According to py-sc-fermi, on r2SCAN+rVV10's energies with HSE06's band edges, K2LiInAs2 (Cmce) has a log10 of the dissolved donor atoms per cm³ of 17.5.